First-principles data

Crystal	Symmetry	Case	Functional	Remark	Result	observed
nickel trifluoride (NiF3)	R-3	(11-20)-oriented surface, 4.8 Å film	MS0	-	electron affinity χ 8.1 eV	-
CrNiN2	I-42d	-	DFT (PBEsol)	doubtful	E_f -0.3 eV per atom	-
CaCuSn	P-62m	-	PET-OMAD-S (machine-learned potential)	-	frequency of the lowest Γ-point optical mode (negative values denote imaginary frequencies) 90.59 cm⁻¹	-
Ti6Ru5Ir(0 0 1) surface	Immm	12.9 Å film	MS-PBEl	doubtful: it includes the strain energy of another functional's geometry	surface energy σ 2.7 J/m²	-
ScHf3Te8	C2/m	sheet, 1 layer	r²SCAN-L	-	electronic DOS in a window of about ±0.2 eV centered on the Fermi energy 0.211 states/eV per atom	-
hcp nickel	-	substitutional aluminum atom, 1 in 36	PBEsol+DMFT	-	maximum long-time d-shell magnetic moment in the paramagnetic phase 0.334 Bohr magnetons; maximum short-time (τ = 0) d-shell moment 1.044 Bohr magnetons	-
LaNiGeN	P4/nmm	-	optB88-vdW	-	calculated band gap E_g 0.0 eV	-
ZrTiSeTe3	Pm	aluminum incorporated on the titanium sublattice, 1 in 4	DFT (LDA)	-	electronic DOS in a window of about ±0.4 eV centered on the Fermi energy 0.379 states/eV per atom	-
Pd5SnTe2	-	neutral vacancy on the palladium sublattice (10-fold site) in a sheet, 32-atom cell	SOGGA	-	electronic DOS in a window of about ±0.4 eV centered on the Fermi energy 0.462 states/eV per atom	-
baddeleyite-type TaNO	-	lithium incorporated on the tantalum sublattice, 1 in 8	DFT (PBEsol)	-	calculated largest spacing between adjacent energy levels near the Fermi level 1.600 eV; calculated E_LUMO − E_HOMO 1.600 eV	undoped TaNO (P21/c): band gap 2.5 eV
ordered Ga0.875Al0.125Sb	Cm	cadmium incorporated on the gallium sublattice (site 5 of 7), 1 in 21	PET-OMAD-S (machine-learned potential)	-	energy of substitution 0.6 eV	-
Ba3Au2Ge4	-	(001) film, about 9 Å thick (on the ordered crystal's own axes), with Ca for the outermost Ba	DFT (r2SCAN)	-	work function 3.9 eV	-
HfNb2Sn(0 1 0) surface	P2_1/m	5.4 Å film	DFT (r2SCAN)	-	electronic DOS in a window of about ±0.2 eV centered on the Fermi energy 1.092 states/eV per atom	-
Pt5PdTe6S6	Cm	-	BEEF-vdW	-	electronic DOS in a window of about ±0.4 eV centered on the Fermi energy 0.266 states/eV per atom	-
zinc metagermanate ilmenite	-	iron incorporated on the germanium sublattice, 1 in 8	DFT (PBEsol)	-	total magnetization of the cell 1.999 Bohr magnetons; highest spin moment of any atom 1.673 Bohr magnetons	-
CaTl3(1 1 1) surface	Pm-3m	22.0 Å film	MACE-MPA-0 (machine-learned potential)	-	surface energy σ 0.4 J/m²	-
Zr2TaSe2S3Te	Cm	-	r²SCAN+D3(BJ)	-	density 5.732 g cm⁻³; average nearest-neighbor distance 2.571 angstrom; a-axis length 18.94 angstrom; b 3.641 angstrom; cell parameter along the c axis 6.263 angstrom; angle between the a and c axes of the conventional cell 90.88 °	-
NbMnAu2	P4/mmm	neutral B interstitial, 32-atom cell	hybrid DFT (HSE06)	-	electronic DOS in a window of about ±0.4 eV centered on the Fermi energy 0.459 states/eV per atom; total magnetization of the cell 0.000 Bohr magnetons; highest spin moment of any atom 4.424 Bohr magnetons	-
Zr6MnIn2	P-62m	neutral vacancy on the indium sublattice, 27-atom cell	r²SCAN+rVV10	-	electronic DOS in a window of about ±0.4 eV centered on the Fermi energy 1.106 states/eV per atom	-
huanzalaite (magnesium tungstate)	-	bromine incorporated on the oxygen sublattice (next to 1 W), 1 in 16	hybrid DFT (HSE06)	-	a-axis length 4.898 angstrom; b 6.113 angstrom; cell parameter along the c axis 4.967 angstrom; mean dopant–nearest-neighbour distance 2.494 angstrom; ΔV/V (per-atom volumes) 12.52 %	-
Mg2HgZnS4	I-42m	-	DFT (PBEsol)	-	B_0 63 GPa	-
Cd3HgMg2O6	P1	-	DFT (r2SCAN)	-	mean atomic volume 15 Å³/atom	-
SnSb3	Pmm2	-	DFT (r2SCAN)	-	a-axis length 4.323 angstrom; b 6.048 angstrom; cell parameter along the c axis 4.701 angstrom	-
Ti3VC2N2(0 1 0) surface	C2/m	4.5 Å film	mBEEF	doubtful: it includes the strain energy of another functional's geometry	surface energy σ 3.1 J/m²	-